Computed values

[PBEsol] CsNaLiF3 [No. 107] (remark: doubtful: the cell and its end members may not have kept one structure): ΔH_mix relative to CsNa2F3 (Immm) and CsLi2F3 (Immm) = 13.51 meV/atom